With r2SCAN+rVV10, we obtain for a surface O atom (bonded to 3 Hf, and to Ta of the adsorbate; 1.1 Å below the adsorbate-free surface's top heavy atom) beside the adsorbed product of the step O-Ta(NMe2)4* + H2O → O-Ta(NMe2)3(OH)* + HNMe2 (earlier: Ta(NMe2)5 binds at O-H and loses NMe2 as HNMe2) on HfO2(-111) (monoclinic, hydroxylated, 2.3 terminal OH nm⁻² + 2.3 bridging OH nm⁻²) (at a coverage of 0.76/nm²) (remark: the product may have lower forms) a smallest bond length d(O–Hf) of 2.24 Å, a maximum bond distance r_max(O–Hf) of 2.31 Å and a r(O_surf–Ta_ads) of 2.16 Å.